Task: estimate the r2SCAN result for an Rh atom added to borophosphosilicate glass (3 B : 2 P : 14 Si) (total cell charge +3, mean over cells of the lowest-energy site) (remark: this method missed its lab check; the glass is a bond-switching model).
Answer: distance from Rh to its nearest neighbor 1.91 Å

Task: estimate the r2SCAN result for an extra Rh atom in amorphous sp²-bonded BN (charge +1, mean over cells' lowest sites) (remark: this method missed its lab check; the glass is a bond-switching model; the guest binds to a flaw of the glass in some cells).
Answer: distance from Rh to its nearest neighbor 2.03 Å